Calculated properties

Formula; Functional; Remark; Activation energy from the adsorbed reactant [eV]
the reaction N(CH3)2* → CH3NCH2* + H* on Si-terminated Mo5Si3(110); optB88-vdW//rev-vdW-DF2; the same calculation in rev-vdW-DF2 missed its lab check; 1.58
the reaction CHCHO* → C2H2* + O* on Ir(100); RPBE//rev-vdW-DF2; -; 0.91